Compound, Symmetry, Case, Functional, Remark, Result
Ni9In2Sb, P4/mmm, "neutral In vacancy, 48-atom cell", PBEsol+DMFT, -, largest screened d-shell local moment in the paramagnetic phase 0.354 Bohr magnetons; max. instantaneous d moment 1.029 Bohr magnetons
half-Heusler CoNbGe(110) surface, -, t_film = 6.0 Å, r2SCAN+rVV10, doubtful: it includes the strain energy of another functional's geometry, surface energy per unit area 2.91 J/m²